DFT results

r²SCAN gives AlCa3Na3P4 (P6_3mc) a bulk modulus B of 45 GPa.

r²SCAN+rVV10 predicts that CuNb (Cmcm) has a bulk modulus B of 179 GPa.